Simulation summary

According to r²SCAN, Si₃₁.₉Mg₅.₅Y₂O₃₆.₉N₂₃.₆ glass (remark: a learned potential made the glass) has a formation energy per atom of -2.166 eV/atom. At the r²SCAN level, amorphous Si52Y42Al6 oxynitride with 12% N (remark: a learned potential made the glass) shows a formation energy per atom of -3.062 eV/atom. According to r²SCAN, Al₂₂.₃Si₁₈.₃O₃₈N₂₁.₄ glass (remark: a learned potential made the glass) has a formation energy per atom of -2.267 eV/atom. At the r²SCAN level, Si₂₂.₃Sc₉Y₇.₈O₄₃.₃N₁₇.₇ glass (remark: a learned potential made the glass) shows a formation energy per atom of -2.689 eV/atom.